crystal; symmetry; system; theory; remark; result
Mg8La; -; (110) film, about 14 Å thick ({100} on the underlying cubic axes); DFT-PBEsol; -; density of states within about 0.2 eV of the Fermi level 0.633 states/eV per atom
Pt5Al; P-62m; (10-10) surface, 12.4 Å film; WC; -; density of states within about 0.2 eV of the Fermi level 1.059 states/eV per atom
SrLaZn2Si2(11-20); P-3m1, no. 164; film thickness 4.2 Å; DFT (r2SCAN); -; density of states within about 0.2 eV of the Fermi level 0.992 states/eV per atom
LuCuSi(11-20); P63/mmc, no. 194; film thickness 8.1 Å; DFT (r2SCAN); doubtful; density of states within about 0.2 eV of the Fermi level 0.305 states/eV per atom
TaNb6Mo2(001); C2/m, no. 12; film thickness 9.2 Å; DFT (r2SCAN); -; density of states within about 0.2 eV of the Fermi level 0.987 states/eV per atom
MgPdGa(100); Pnma, no. 62; film thickness 5.8 Å; DFT (LDA); -; density of states within about 0.2 eV of the Fermi level 0.463 states/eV per atom
UCoP2(100); P4/nmm, no. 129; film thickness 3.6 Å; DFT (LDA); -; "density of states within about 0.2 eV of the Fermi level 1.919 states/eV per atom; spin polarisation near the Fermi level 67.76 %; largest spin moment on one atom 1.473 μB"
Ti2TaNi2Al5; P4/mbm; (101) surface, 7.1 Å film; hybrid DFT (HSE06); -; density of states within about 0.2 eV of the Fermi level 0.486 states/eV per atom